Crystal	Case	Functional	Remark	Result
CH$_2$CH(CH$_2$)N* → CH$_2$CHCH$_2$* + N* on the Al-terminated NiAl(100) surface	-	rev-vdW-DF2	not checked against measurements	energy of reaction with all species adsorbed separately -0.28 eV
SiH$_2$Cl$_2$(a) → SiH$_2$Cl(a) + Cl(a) on Si-terminated Mo$_3$Si(110) predosed to a coverage of 7.4 Br atoms/nm²	lateral cell area: 1.35 nm²	rev-vdW-DF2	not checked against measurements	energy of reaction with all species adsorbed separately 1.27 eV
hydroxyl-covered (0001) face of hexagonal La$_2$O$_3$ with an areal density of 10.0 OH nm⁻²	reaction OH* + NH3 → NH2* + H2O (surface group's replacement), lateral cell area of 1.20 nm²	HSE06-D3(BJ)//r2SCAN+rVV10	not checked against measurements; the product isn't quite the equation's	reaction energy after desorption of the gaseous product, relative to the separated reactants 1.54 eV; energy change from separated reactants to products still adsorbed on the surface 0.69 eV; desorption energy E$_{des}$ (gaseous product) 0.85 eV
a-As$_2$Se$_3$	reaction Se-Se + HF → Se-F + H-Se of one molecule with one Se-Se bond, one 2.33 Å bond taken as representative, with the attacked Se bonded to 1 Se and 1 As and the leaving Se bonded to 1 Se and 1 As at an angle of 103° to the bond	PBE0-D3(BJ) on r2SCAN+rVV10 geometries	the same calculation in r2SCAN+rVV10 missed its lab check on reaction energies; a learned potential made the glass	ΔE$_r$ with respect to the isolated gas molecule and the empty glass host (exothermic if < 0) 1.60 eV
Si(110) with a monolayer of H (one on each outermost Si atom)	etch step (*Si)(*SiH)2SiH + F2(g) → (*Si)(*SiH)2SiF + HF(g) (F2 replacing H), 1.25 nm² slab model	rev-vdW-DF2//r2SCAN+rVV10	not checked against measurements; the molecule's second half may instead land elsewhere or escape	relative energy of the adsorbed product state (separated reactants = 0) -6.51 eV; desorption energy E$_{des}$ of the volatile product 0.11 eV
OH-terminated anatase TiO$_2$(001) with 4.7 terminal OH groups per nm²	reaction O-H* + O-TiF3* → (O)2TiF2* + HF (later ligand exchange; following O-H* + TiF4 → O-TiF3* + HF; the grafted Ti is bonded to one O and one OH of the surface), lateral cell area of 1.28 nm²	ωB97M-V//r2SCAN+rVV10	not checked against measurements	overall reaction energy, products separated 0.78 eV; reaction energy to the adsorbed products, before desorption 0.44 eV; desorption energy E$_{des}$ (gaseous product) 0.34 eV
ligand loss from Al(N(CH$_3$)$_2$)2F* to give Al(N(CH$_3$)$_2$)F* and N(CH$_3$)$_2$* on aluminum/ruthenium-terminated RuAl(110)	-	r2SCAN+rVV10//rev-vdW-DF2	this method puts whole depositions too far uphill; the slab's lower magnetic state isn't used	energy of reaction with all species adsorbed separately 0.45 eV
the reaction HCOOH* → COOH* + H* on Mo(321) precovered with 1.2 PhEt per nm²	1.67 nm² cell, PhEt: ethylbenzene	rev-vdW-DF2	not checked against measurements	energy of reaction with all species adsorbed separately -0.62 eV
a-C:H network whose H atomic fraction is 36% (represented by C$_{96}$H$_{54}$)	reaction C=C + HBr → C(Br)-CH of one molecule with one C=C bond, at one 1.35 Å bond picked for a low transition state, with the attacked C bonded to 1 H and 2 C, and the double bond's other C to 1 H and 2 C at angles of 118° and 125° to the bond	r2SCAN on r2SCAN+rVV10 geometries	the same calculation in r2SCAN+rVV10 missed its lab check on reaction energies; the glass is a bond-switching model	ΔE$_r$ with respect to the isolated gas molecule and the empty glass host (exothermic if < 0) 0.14 eV
the reaction Si3H8* → SiH3SiH2* + SiH3* on Co/Si-terminated CoSi(100) precovered with 3.4 CH2CHCH2 per nm²	1.17 nm² cell	rev-vdW-DF2	not checked against measurements; the layer rearranges into a higher form than its reference, and a lower one may exist; it may split as it lands	energy of reaction with all species adsorbed separately -0.67 eV
reaction Ru(C6H6)(chd)* + O* → Ru(cyclo[CCHCHCHCHCH])(chd)* + OH* on Ru(10-11)	chd: 1,3-cyclohexadiene	RPBE//rev-vdW-DF2	this method puts whole depositions too far uphill; an adsorbate's ring lies on the surface, and has nearly left its metal	energy of reaction with all species adsorbed separately -1.52 eV
reaction Hf(N(CH3)2)(NH3)(Cp)* → Hf(NH3)(Cp)* + N(CH3)2* on Hf/N-terminated HfN(100)	-	optB88-vdW//rev-vdW-DF2	this method puts whole depositions too far uphill	energy of reaction with all species adsorbed separately 0.48 eV